compound; space group; method; heat of formation [eV/atom]
SnGeSi4; I-4m2; GAM; 0.12